ScZr5Ru4 (P4/mmm), Ta substituting for Zr (site 3 of 3), 1 in 20 by DFT (r2SCAN) -> DOS within ~0.4 eV of E$_{F}$ 0.729 states/eV per atom
tetragonal Hf$_{4}$AlP (No. 124), substitutional Y on the Hf site, 1 in 16 by hybrid DFT (HSE06) -> DOS within ~0.4 eV of E$_{F}$ 0.483 states/eV per atom
CaMg4Pd2 (P42/mnm), (001) surface, 8.8 Å film by hybrid DFT (HSE06) -> work function Φ 3.63 eV
triclinic Na$_{2}$Cu$_{3}$Ge$_{4}$O$_{12}$ (No. 2), substitutional Sb on the Ge site (5-fold site), 1 in 8 by DFT (r2SCAN) (remark: not the ground state; doubtful: the cells may differ in a second way, such as a distortion that only some of them made, so their differences needn't come from the stated change) -> cell parameter a 5.490 Å, cell parameter along the b axis 6.421 Å, c 7.683 Å, average distance from the dopant site to its 5 nearest neighbors 1.956 Å, relative change in volume per atom 2.069 %
4H-germanium, Ir at a substitutional site (site 2 of 2), 1 in 32 by TM (remark: doubtful) -> total spin moment m$_{s}$ of the cell 0.219 μB, largest single-site spin moment (m$_{max}$) 0.057 μB
monoclinic BaHBr$_{2}$ (No. 10), neutral Ba monovacancy (16-fold site), 32-atom cell by DFT-PBEsol -> mean outward relaxation of the nearest neighbours around the defect -0.026 Å, largest displacement magnitude among host-lattice atoms 0.398 Å
WMo (P4/nmm), (100) surface, 8.9 Å film by N12 (remark: doubtful) -> DOS within ~0.2 eV of E$_{F}$ 0.873 states/eV per atom
orthorhombic Ti$_{6}$CrMn$_{2}$Ir$_{3}$ (No. 65) by hybrid DFT (HSE06) -> formation energy per atom -0.50 eV atom⁻¹
Ta14WMo (P4/mmm), neutral W-on-Ta antisite (site 4 of 5), 32-atom cell by hybrid DFT (HSE06) -> DOS within ~0.4 eV of E$_{F}$ 0.970 states/eV per atom
trirutile nickel tantalate by r²SCAN+rVV10 -> formation energy per atom -2.73 eV atom⁻¹
Pt3AuZn2 (P4/mmm), neutral Pt vacancy (next to 4 Au, 4 Pt and 4 Zn), 24-atom cell by hybrid DFT (HSE06) -> DOS within ~0.4 eV of E$_{F}$ 0.252 states/eV per atom
Fe5Ir (P4/mmm), (101) surface, 8.0 Å film by optB88-vdW -> calculated energy gap 0.00 eV